- SnSSe (#24): MACE-MPA-0+D3(BJ) (machine-learned potential) relative energy vs. the Cc polymorph -2.26 meV per atom